DFT (PBEsol) predicts that orthorhombic Ti2MoWSi8 (space group C222, #21) has a density of electronic states g(E) within roughly 0.4 eV on either side of the Fermi level of 0.360 states/eV per atom and a mixing energy relative to TiWSi4 and TiMoSi4 in the F222 structure of -0.266 meV per atom.

DFT (PBEsol) gives a neutral Au antisite on the Ag site (Au_Ag) (next to 12 Ag) in hexagonal AuAg3 (space group P-6m2, #187) (36-atom cell) a density of electronic states g(E) within roughly 0.4 eV on either side of the Fermi level of 0.310 states/eV per atom.

DFT (PBEsol) gives Ni-site Ga (Ga_Ni) (next to 8 Al) in tetragonal MnNi3Al2 (space group P4/mmm, #123) (1 in 12) a density of electronic states g(E) within roughly 0.4 eV on either side of the Fermi level of 0.533 states/eV per atom, a spin polarization near EF of -15.57 %, a total spin magnetic moment of the cell of 16.48 μB and a largest atomic spin magnetic moment of 3.318 μB.

r2SCAN meta-GGA gives Si-site In (In_Si) (next to 2 Si, 3 Ti and 4 Zr) in orthorhombic ZrTiSi2 (space group Pmc2_1, #26) (1 in 16) a density of electronic states g(E) within roughly 0.4 eV on either side of the Fermi level of 0.372 states/eV per atom.

DFT-LDA gives D019 Mg3Sn a density of electronic states g(E) within roughly 0.4 eV on either side of the Fermi level of 0.428 states/eV per atom.

DFT (PBE) predicts that monoclinic Co8Si2VGe (space group Pm, #6) has a density of electronic states g(E) within roughly 0.4 eV on either side of the Fermi level of 0.923 states/eV per atom, a spin polarization near EF of -9.49 % and a largest atomic spin magnetic moment of 0.485 μB.

DFT-LDA predicts that a neutral vacant S site (Va_S) (site 3 of 3) in trigonal NbWS3Se (space group P3m1, #156) (24-atom cell) has a density of electronic states g(E) within roughly 0.4 eV on either side of the Fermi level of 0.285 states/eV per atom.

DFT-LDA gives Se-site Te (Te_Se) in 1T-PtSe2 (space group P-3m1, #164) (1 in 18) a density of electronic states g(E) within roughly 0.4 eV on either side of the Fermi level of 0.288 states/eV per atom.

DFT (PBE) predicts that rutile RuO2 has a density of electronic states g(E) within roughly 0.4 eV on either side of the Fermi level of 0.631 states/eV per atom.

MS2 gives N-site B (B_N) in tetragonal CaN2 (space group I4/mmm, #139) (1 in 16) a density of electronic states g(E) within roughly 0.4 eV on either side of the Fermi level of 0.443 states/eV per atom.

r2SCAN meta-GGA predicts that rhombohedral LiOsO3 (space group R-3c, #167) has a density of electronic states g(E) within roughly 0.4 eV on either side of the Fermi level of 0.542 states/eV per atom.

r2SCAN meta-GGA predicts that monoclinic Si13C3 (space group Pm, #6) has a density of electronic states g(E) within roughly 0.4 eV on either side of the Fermi level of 0.088 states/eV per atom.

DFT (PBEsol) gives a neutral vacant N site (Va_N) (next to 6 In) in cubic NbIn3N4 (space group Pm-3m, #221) (32-atom cell) a density of electronic states g(E) within roughly 0.4 eV on either side of the Fermi level of 0.184 states/eV per atom.

DFT (PBE) predicts that Cl substituting for O in cubic ReO3 (space group Pm-3m) (1 in 24) (remark: doubtful) has a density of electronic states g(E) within roughly 0.4 eV on either side of the Fermi level of 0.283 states/eV per atom.

DFT (PBE) gives CoNiSi4 (space group Pmmn) (remark: doubtful) a density of electronic states g(E) within roughly 0.4 eV on either side of the Fermi level of 0.191 states/eV per atom.

DFT (PBEsol) gives a neutral Mo vacancy (site 3 of 3) in TiMo3CN3 (space group P3m1) (32-atom cell) a density of electronic states g(E) within roughly 0.4 eV on either side of the Fermi level of 0.354 states/eV per atom.